{"compound": "low-density a-InGaZnO4 (ρ = 5.24 g/cm³)", "system": "O atom (neighbours Zn at 1.93 Å (which has 4 O), Ga at 1.94 Å (3 O), In at 2.23 Å (5 O), In at 2.27 Å (6 O); 3.09 Å from the defect) at an O vacancy holding one H (charge 0; as H on metal; the missing O was bonded to 2 Ga and 1 Zn; nearest metals Ga at 1.8 Å, Ga at 2.0 Å, Zn at 2.3 Å, In at 3.4 Å and In at 3.9 Å)", "method": "HSE06 on r2SCAN geometries", "remark": "not checked against measurements; a learned potential made the glass; it may ionize in a larger cell; this form is never the stable one in HSE06", "isotropic ¹⁷O hyperfine coupling [MHz]": -47.6, "principal ¹⁷O hyperfine value (smallest in size) [MHz]": -40.7, "principal ¹⁷O hyperfine value (middle in size) [MHz]": -40.8, "principal ¹⁷O hyperfine value (largest in size) [MHz]": -61.2}